Calculated properties

F at the fcc Rh Σ9 (114)[11̄0] symmetric tilt GB, areal solute density 1/1.23 nm⁻²; DFT-r2SCAN (remark: this method missed its lab check); energy change on moving the solute from a substitutional site in bulk Rh to the most stable segregation site: -0.87 eV